Simulation summary

At the hybrid DFT (HSE06) level, Y on Si's site in diamond cubic Si (space group Fd-3m) (charge 0, spin 1/2, about C1 symmetry, nucleus: Si with 3 Si at 2.30 to 2.34 Å and 1 Y at 2.70 Å, 5.12 Å from the atom with the most spin) (remark: sensitive to the k-mesh) shows a net spin within the atom's Voronoi cell of 0.075 electrons, a net s-electron spin within the atom's projector augmented-wave sphere of 0.003 electrons and an integrated p spin density inside the atomic PAW sphere of 0.030 electrons.